With band alignment (HSE06, as a correction to r²SCAN+rVV10), we obtain for the (121) surface of HoVO3 (space group Pnma) (remark: 4f levels left out) a lowest barrier to carrier injection from silicon with the HSE06 hybrid functional of -0.24 eV, a HSE06 hole injection barrier from silicon at the most stable surface of -0.24 eV and an electron barrier height Φ_e from Si at the most stable surface calculated with HSE06 of 1.47 eV.

Calculations on a chalcopyrite CuAlTe₂(110) slab with band alignment (HSE06, as a correction to r²SCAN+rVV10) yield a lowest barrier to carrier injection from silicon with the HSE06 hybrid functional of -0.06 eV, a HSE06 hole injection barrier from silicon at the most stable surface of -0.06 eV and an electron barrier height Φ_e from Si at the most stable surface calculated with HSE06 of 1.18 eV.

With band alignment (HSE06, as a correction to r²SCAN+rVV10), we obtain for the (100) surface of Ag2SnTe2Se (space group Cmc21) a lowest barrier to carrier injection from silicon with the HSE06 hybrid functional of -0.42 eV, a HSE06 hole injection barrier from silicon at the most stable surface of -0.18 eV and an electron barrier height Φ_e from Si at the most stable surface calculated with HSE06 of -0.42 eV.

With band alignment (HSE06, as a correction to r²SCAN+rVV10), we obtain for a stannite Cu₂CdSnTe₄(001) slab a lowest barrier to carrier injection from silicon with the HSE06 hybrid functional of -0.50 eV, a HSE06 hole injection barrier from silicon at the most stable surface of -0.50 eV and an electron barrier height Φ_e from Si at the most stable surface calculated with HSE06 of 0.06 eV.

With band alignment (HSE06, as a correction to r²SCAN+rVV10), we obtain for the (0001) facet of Ho₆OsO₁₂ (holmium osmium oxide) (space group R3̄) (remark: 4f levels left out) a lowest barrier to carrier injection from silicon with the HSE06 hybrid functional of -0.10 eV, a HSE06 hole injection barrier from silicon at the most stable surface of 0.31 eV and an electron barrier height Φ_e from Si at the most stable surface calculated with HSE06 of -0.10 eV.

With band alignment (HSE06, as a correction to r²SCAN+rVV10), we obtain for the (11-20) surface of CdAlSbTe (space group R3m) a lowest barrier to carrier injection from silicon with the HSE06 hybrid functional of -0.11 eV, a HSE06 hole injection barrier from silicon at the most stable surface of -0.11 eV and an electron barrier height Φ_e from Si at the most stable surface calculated with HSE06 of 0.76 eV.

With band alignment (HSE06, as a correction to r²SCAN+rVV10), we obtain for the (112̄) facet of Ho₅V₂O₁₂ (holmium vanadium oxide) (space group C2/m) (remark: about 0.3 eV more on a face of like energy; the crystal distorts in a learned potential; 4f levels left out) a lowest barrier to carrier injection from silicon with the HSE06 hybrid functional of -0.31 eV and an electron barrier height Φ_e from Si at the most stable surface calculated with HSE06 of -0.31 eV.